First-principles data

[r²SCAN] Ni2MoCrTi4 (P4/mmm): density = 6.743 g/cm³, mean distance to the nearest neighbour = 2.631 Å, lattice constant a = 4.333 Å, lattice constant c = 5.990 Å, mean distance from the Ni site to its 8 nearest neighbours = 2.640 Å
[GGA-PBEsol] Co2Zr (Fd-3m): density = 8.823 g/cm³, mean distance to the nearest neighbour = 2.543 Å, lattice constant a = 6.803 Å, mean distance from the Zr site to its 16 nearest neighbours = 2.852 Å; vs measured: density = 8.46 g/cm³, a = 6.9 Å (C15)
[r²SCAN] PbTaY (P4/nmm): density = 10.83 g/cm³, mean distance to the nearest neighbour = 3.020 Å, lattice constant a = 4.238 Å, lattice constant c = 8.140 Å, mean distance from the Pb site to its 9 nearest neighbours = 3.056 Å
[r2SCAN+D3(BJ)] C6Cl4F8N2O6 (P-1): density = 2.145 g/cm³, mean distance to the nearest neighbour = 1.378 Å, lattice constant a = 5.579 Å, lattice constant b = 6.094 Å, lattice constant c = 11.80 Å, mean distance from the Cl site to its first shell of neighbours = 1.784 Å
[r²SCAN] ZnAgCuBr4 (P1), P1 site ordering, fraction of unlike pairs = 67%: density = 4.779 g/cm³, mean distance to the nearest neighbour = 2.445 Å, lattice constant a = 8.056 Å, lattice constant b = 8.212 Å, lattice constant c = 10.05 Å
[r²SCAN] Ba2AuKSb2 (P-6m2): density = 5.795 g/cm³, mean distance to the nearest neighbour = 3.340 Å, lattice constant a = 5.914 Å, lattice constant c = 14.27 Å, mean distance from the Au site to its 14 nearest neighbours = 3.755 Å
[r2SCAN+D3(BJ)] Sn3TiSSe7 (Pm): density = 5.495 g/cm³, mean distance to the nearest neighbour = 2.621 Å, lattice constant a = 6.556 Å, lattice constant b = 3.748 Å, lattice constant c = 12.34 Å, β of the conventional cell = 99.85 °
[r²SCAN] ordered VMn2Ge0.5Si0.5 (I4mm) (remark: doubtful): density = 7.585 g/cm³, mean distance to the nearest neighbour = 2.447 Å, lattice constant a = 5.726 Å, lattice constant c = 11.28 Å